Computed values

ordered WSe$_{0.25}$Te$_{1.75}$ in Pm, -3% (001) biaxial strain by PBE+D3(BJ) (remark: doubtful) => strain energy E$_s$ 23.54 meV per atom
Ni$_3$Fe$_2$Mn in P2/m, -1.5% (001) biaxial strain by DFT-PBEsol (remark: doubtful) => strain energy E$_s$ 6.843 meV per atom
BeCo$_2$Ti in Fm$\bar{3}$m, +1.5% (110) biaxial strain by PET-OMat-S (machine-learned potential) => strain energy E$_s$ 5.111 meV per atom, average in-plane stress (tensile positive) 4.847 GPa
ordered Si$_{0.25}$Ge$_{0.75}$ in P3m1, +3% (0001) biaxial strain by Tersoff (force field) => strain energy E$_s$ 22.36 meV per atom, average in-plane stress (tensile positive) 5.178 GPa
t-Te, +2% (0001) biaxial strain, out-of-plane dimension fixed by PBE+D3+SOC => strain energy E$_s$ 5.077 meV per atom, average in-plane stress (tensile positive) 1.083 GPa
ReMo$_2$TaS$_8$ in Pmm2, -1.5% (010) biaxial strain, out-of-plane dimension fixed by PET-OMAD-S+D3(BJ) (machine-learned potential) => strain energy E$_s$ 7.344 meV per atom, average in-plane stress (tensile positive) -4.860 GPa
PbSiGe$_2$ in P3m1, +3% (0001) biaxial strain, out-of-plane dimension fixed by DFT-PBEsol (remark: doubtful) => strain energy E$_s$ 17.28 meV per atom
Mg$_3$SbBi in P3m1, +0.8% (0001) biaxial strain by DFT-r2SCAN => strain energy E$_s$ 1.103 meV per atom, average in-plane stress (tensile positive) 0.802 GPa
ZrSiC$_2$ in P3m1, uniaxial [1$\bar{1}$00] strain of +1% by DFT-PBE => strain energy E$_s$ 0.911 meV per atom, uniaxial tensile stress (negative in compression) 2.236 GPa
ordered Ge$_{0.5}$Si$_{0.5}$O$_2$ in C2, -0.75% (001) biaxial strain by DFT-PBEsol => strain energy E$_s$ 0.483 meV per atom, average in-plane stress (tensile positive) -0.450 GPa
delafossite InCuO$_2$ in R$\bar{3}$m, +2% (0001) biaxial strain, out-of-plane dimension fixed by PET-OMat-S+D3(BJ) (machine-learned potential) => strain energy E$_s$ 8.046 meV per atom, average in-plane stress (tensile positive) 4.413 GPa
In5PAs4 in I-4m2, +4.5% biaxial strain in the (001) plane by r²SCAN+D3(BJ) => strain energy E$_s$ 25.43 meV per atom, average in-plane stress (tensile positive) 3.170 GPa
AlGaO$_3$ in Cm, uniaxial [100] strain of +1.5% by DFT-PBE => strain energy E$_s$ 1.055 meV per atom, uniaxial tensile stress (negative in compression) 2.385 GPa
cubic perovskite TiBaO$_3$, -1% (111) biaxial strain by rigid-ion Morse (force field) => strain energy E$_s$ 3.115 meV per atom, average in-plane stress (tensile positive) -3.963 GPa
Mo$_2$WS$_4$TeSe, ultrathin sheet, biaxial strain ε$_∥$ = -3% by DFT-PBEsol => strain energy E$_s$ 28.62 meV per atom, avg. in-plane σ$_{2D}$ (tension > 0) -5.330 N/m
CsH2PO4 in P21/m, +1.5% biaxial strain in the (001) plane by DFT-PBE => strain energy E$_s$ 0.702 meV per atom, average in-plane stress (tensile positive) 0.680 GPa